First-principles data

With HSE, we obtain for Si on B's site next to a vacancy of B in BN (F-43m) (charge 0, spin 1, about Cs symmetry, nucleus: B with 4 N at 1.52 to 1.58 Å, 1.52 Å from the atom with the most spin) (remark: in a test radical the isotropic part was over 25% off the all-electron value) an isotropic ¹¹B hyperfine coupling constant of -10.0 MHz and a ¹¹B anisotropic hyperfine constant b (A∥ = a + 2b) of 1.42 MHz.